* Ca2Au6Zn3 (R-3c): r2SCAN meta-GGA interband part of Im ε(ω) at a photon energy of 0.5 eV 93, interband part of Im ε(ω) at a photon energy of 0.75 eV 54, interband part of Im ε(ω) at a photon energy of 1 eV 33, interband part of Im ε(ω) at a photon energy of 1.25 eV 22, interband part of Im ε(ω) at a photon energy of 1.5 eV 17, interband part of Im ε(ω) at a photon energy of 2 eV 16
* NiTeS (P3m1, #156): r²SCAN+rVV10 interband part of Im ε(ω) at a photon energy of 3 eV 8.2, interband part of Im ε(ω) at a photon energy of 5 eV 4.7
* Mg3Pd12Sn (P4/mmm, #123): r2SCAN meta-GGA interband part of Im ε(ω) at a photon energy of 0.5 eV 123, interband part of Im ε(ω) at a photon energy of 0.75 eV 63, interband part of Im ε(ω) at a photon energy of 1 eV 36, interband part of Im ε(ω) at a photon energy of 1.25 eV 24, interband part of Im ε(ω) at a photon energy of 1.5 eV 22, interband part of Im ε(ω) at a photon energy of 2 eV 19
* MgNi2Si (P63/mmc, #194): r2SCAN meta-GGA interband part of Im ε(ω) at a photon energy of 0.5 eV 40, interband part of Im ε(ω) at a photon energy of 0.75 eV 24, interband part of Im ε(ω) at a photon energy of 1 eV 12, interband part of Im ε(ω) at a photon energy of 1.25 eV 9.8, interband part of Im ε(ω) at a photon energy of 1.5 eV 13, interband part of Im ε(ω) at a photon energy of 2 eV 16
* Mg2RhPt (P4/mmm): r2SCAN meta-GGA interband part of Im ε(ω) at a photon energy of 3 eV 9.3, interband part of Im ε(ω) at a photon energy of 5 eV 5.2
* CaAgSn3 (Cmmm, #65): r2SCAN meta-GGA interband part of Im ε(ω) at a photon energy of 3 eV 12, interband part of Im ε(ω) at a photon energy of 5 eV 5.4
* La4CO2S (P2/m, #10): r2SCAN meta-GGA interband part of Im ε(ω) at a photon energy of 0.5 eV 15, interband part of Im ε(ω) at a photon energy of 0.75 eV 5.5, interband part of Im ε(ω) at a photon energy of 1 eV 4.5, interband part of Im ε(ω) at a photon energy of 1.25 eV 4.2, interband part of Im ε(ω) at a photon energy of 1.5 eV 4.8, interband part of Im ε(ω) at a photon energy of 2 eV 3.8
* ordered Ba0.5Ca0.5AuSn (P-3m1, #164): r2SCAN meta-GGA interband part of Im ε(ω) at a photon energy of 0.5 eV 14, interband part of Im ε(ω) at a photon energy of 0.75 eV 15, interband part of Im ε(ω) at a photon energy of 1 eV 20, interband part of Im ε(ω) at a photon energy of 1.25 eV 20, interband part of Im ε(ω) at a photon energy of 1.5 eV 12, interband part of Im ε(ω) at a photon energy of 2 eV 18